the reaction HCOOH* → HCOO* + H* on Rh(111) precovered with 1.3 (Cp) per nm², 1.57 nm² cell by rev-vdW-DF2 (remark: this method missed its lab check on clean surfaces' barriers) -> E<sub>TS</sub> − E<sub>IS</sub>, with the adsorbed reactant as initial state 0.24 eV, E<sub>a</sub>,rev (from separately adsorbed products) 1.04 eV
elementary step HCOOH* → COOH* + H* on Cl-covered Ru(0001) with 5.9 preadsorbed Cl atoms per nm², 1.02 nm² cell by RPBE//rev-vdW-DF2 -> E<sub>TS</sub> − E<sub>IS</sub>, with the adsorbed reactant as initial state 0.85 eV, E<sub>a</sub>,rev (from separately adsorbed products) 0.89 eV, transition-state energy relative to that on the clean surface, both referenced to the gas phase 0.44 eV
reaction Co(Me-amd)2* → Co(CH3NC(CH3)NCH2)(Me-amd)* + H* on Co/Si-terminated CoSi2(110), Me-amd: N,N'-dimethylacetamidinate by optB88-vdW//rev-vdW-DF2 (remark: the same calculation in rev-vdW-DF2 missed its lab check) -> E<sub>TS</sub> − E<sub>IS</sub>, with the adsorbed reactant as initial state 1.15 eV, apparent activation barrier, referenced to the gas-phase reactant -2.35 eV
reaction Ni(CH2CHCH2)(Cp)* → Ni(CH2CCH2)(Cp)* + H* on Si-terminated NiSi2(111) precovered with 5.2 CH2CHCH2 per nm², 1.15 nm² cell by RPBE//rev-vdW-DF2 (remark: the surface itself rearranges; the layer rearranges into a lower form than its reference; the layer has a lower arrangement that the search missed; counts from the reactant's rearranged layer; the top may be too high, as its layer is in a higher form than the reactant's; the search may have missed a lower arrangement of the layer; the reactant is unbound in this method, so this means little) -> E<sub>TS</sub> − E<sub>IS</sub>, with the adsorbed reactant as initial state 3.50 eV
Al(C<sub>2</sub>H<sub>5</sub>)<sub>3</sub>(ads) → Al(C<sub>2</sub>H<sub>5</sub>)<sub>2</sub>(ads) + C<sub>2</sub>H<sub>5</sub>(ads) on Al<sub>3</sub>Ta(110) (Al termination, Al precoverage 17.2 nm⁻²), 1.4 nm² cell by optB88-vdW//rev-vdW-DF2 (remark: the same calculation in rev-vdW-DF2 missed its lab check on clean surfaces' barriers; the surface itself rearranges) -> E<sub>TS</sub> − E<sub>IS</sub>, with the adsorbed reactant as initial state 0.16 eV, apparent activation barrier, referenced to the gas-phase reactant -0.91 eV
the reaction CH2C(C)C(C)CH2* → 2 CH2CC* on Al/Ru-terminated RuAl(110) by optB88-vdW//rev-vdW-DF2 (remark: the same calculation in rev-vdW-DF2 missed its lab check) -> E<sub>TS</sub> − E<sub>IS</sub>, with the adsorbed reactant as initial state 0.95 eV
dissociation of adsorbed SiH<sub>3</sub>Cl into adsorbed SiH<sub>2</sub>Cl and H on Ni/Si-terminated NiSi(111) with 7.8 preadsorbed Ni atoms per nm², 1.16 nm² cell by r²SCAN+rVV10//rev-vdW-DF2 (remark: the same calculation in rev-vdW-DF2 missed its lab check on clean surfaces' barriers; an adsorbed state may be short-lived; it may split as it lands; the saddle is mainly another motion than the bond's breaking) -> E<sub>TS</sub> − E<sub>IS</sub>, with the adsorbed reactant as initial state 0.00 eV
cleavage of one H atom from adsorbed C<sub>2</sub>H<sub>2</sub> to form CHC* and H* on the Sc/Si termination of ScSi(010) (axes chosen so that c < a < b) by RPBE//rev-vdW-DF2 -> E<sub>TS</sub> − E<sub>IS</sub>, with the adsorbed reactant as initial state 0.95 eV, apparent activation barrier, referenced to the gas-phase reactant -0.45 eV